LDA predicts that the (10-10) surface of In2S (space group P31m) (5.7 Å film) has an ionization potential of 4.2 eV.
HSE06 gives Cd-site Al (AlCd) in ordered Mg<sub>0.25</sub>Cd<sub>0.25</sub>Hg<sub>0.5</sub>Te (space group P-42m) (substitution level 1/4) (remark: doubtful: it includes the strain energy of another functional's geometry) a substitution energy of 0.6 eV.
optB86b-vdW predicts that Cu-site Ga (GaCu) (site 3 of 3) in ZnCu<sub>5</sub>Pt<sub>2</sub> (space group Pbam) (substitution level 1/20) has a density of states within about 0.4 eV of the Fermi level of 0.230 states/eV per atom.
HSE06 predicts that SnZnSc (space group Pnma) has a density of states within about 0.4 eV of the Fermi level of 0.422 states/eV per atom.
LDA gives N-site P (PN) (site 2 of 2) in Al<sub>4</sub>Zr<sub>8</sub>CN<sub>3</sub> (space group P-3m1) (substitution level 1/9) a density of states within about 0.4 eV of the Fermi level of 0.379 states/eV per atom.
r2SCAN gives the (010) facet of CuAg<sub>5</sub> (space group Amm2) (5.6 Å slab) a work function of 4.2 eV.
HISS predicts that ordered HfSnS<sub>3.5</sub>Se<sub>0.5</sub> (space group Pm) has a calculated widest gap near the Fermi level of 1.093 eV and a calculated gap between filled and empty levels of 1.093 eV.
HISS gives the (010) facet of VAgCs<sub>2</sub>S<sub>4</sub> (space group Fddd) (10.5 Å slab) a calculated smallest direct gap of 2.165 eV.
HSE06 gives a neutral Ge vacancy defect (VGe) in PtTi<sub>6</sub>Ge<sub>2</sub> (space group P-62m) (vs. pure elements, 27 atoms/cell) (remark: doubtful: it includes the strain energy of another functional's geometry) a formation energy of 4.2 eV.
r2SCAN+rVV10 gives Zn-site Ag (AgZn) in zinc indium selenide (space group I4<sub>1</sub>/amd) (substitution level 1/4) a substitution energy of 1.7 eV.
PBEsol predicts that a neutral Te vacancy defect (VTe) (next to 1 Mn and 5 Sn) in Sn<sub>4</sub>MnTe<sub>5</sub> (space group I4) (vs. pure elements, 30 atoms/cell) (remark: not the ground state) has a formation energy of 1.6 eV.
PBEsol predicts that O-site F (FO) (6-fold site) in BiLi<sub>3</sub>O<sub>4</sub> (space group P2/c) (F doping level: 6.25%) (remark: doubtful: the run may have ended in a false, metastable or unconverged electronic or spin state) has a net spin moment of the cell of 0.110 μB and a largest spin moment on one atom of 0.024 μB.
LDA predicts that the (110) facet of TaCrC<sub>2</sub> (space group P4/mmm) (4.3 Å slab) (remark: doubtful) has a largest spin moment on one atom of 0.001 μB.
r2SCAN+D4 predicts that BiLa<sub>2</sub>Te (space group R-3m) has a volume of 35 Å³ per atom.
r2SCAN gives the neutral C interstitial (C<sub>i</sub>) in CuPd<sub>5</sub>Se<sub>8</sub> (space group I-4m2) (periodic cell with 28 atoms) a largest shift of a host atom of 1.782 Å.
r2SCAN+rVV10 predicts that Rb substituting for Ba (site 1 of 2) in 6H-BaRuO3 (space group P63/mmc) (1 in 6) has a substitution energy of 3.4 eV.
r2SCAN+SOC predicts that the (100) surface of Pt3Pd7 (space group C2/m) (13.7 Å film) has a work function of 5.0 eV.
HSE06 predicts that Ga<sub>3</sub>Co<sub>2</sub>Mn (space group P4/mmm) has a calculated band gap of 0.0 eV.
optB88-vdW gives the (11-20) facet of ordered TaW<sub>0.5</sub>Mo<sub>0.5</sub>C<sub>2</sub> (space group P3m1) (5.9 Å slab) a density of states within about 0.2 eV of the Fermi level of 0.641 states/eV per atom.
LDA predicts that ordered Si<sub>2.5</sub>Ge<sub>0.5</sub>C<sub>2</sub> (space group Imm2) has a volume of 12 Å³ per atom.
r2SCAN gives the (11-20) facet of ordered GeS<sub>0.2</sub>Se<sub>0.6</sub>Te<sub>0.2</sub> (space group R3m) (5.9 Å slab) an ionization potential of 5.3 eV.
vdW-DF-C09 gives ordered In<sub>0.5</sub>Ga<sub>0.5</sub>S<sub>0.25</sub>Te<sub>0.75</sub> (space group Cm) a density of states within about 0.4 eV of the Fermi level of 0.385 states/eV per atom.
PBEsol predicts that ordered ZrRhSb<sub>0.25</sub>As<sub>0.75</sub> (space group P-43m) has a longitudinal speed of sound in a polycrystal of 5.465 km/s, a transverse speed of sound in a polycrystal of 2.806 km/s and an elastic Debye temperature of 351.5 K.
r2SCAN predicts that AlCa<sub>2</sub>F<sub>8</sub> (space group C2/m) has a density of states within about 0.4 eV of the Fermi level of 1.053 states/eV per atom.